Computed values

[r2SCAN] Ti₃SnO in Cmcm: bulk modulus = 146 GPa
[r2SCAN+rVV10] Na₂ZnGe₂Se₆ in I4/mcm: bulk modulus = 22 GPa
[r2SCAN] ScCoGa₅ in P4/mmm: bulk modulus = 105 GPa
[r2SCAN+rVV10] C10H8ClN3O2Zn in P-1: bulk modulus = 16 GPa
[r2SCAN] YCuZnAs₂ in P3m1: bulk modulus = 87 GPa
[r2SCAN] Sc4CoCu2Al in R-3m: bulk modulus = 89 GPa
[r2SCAN] SrLa₂Zn₆ in P6/mmm: bulk modulus = 50 GPa
[r2SCAN] PtSnSb in P2/m: bulk modulus = 102 GPa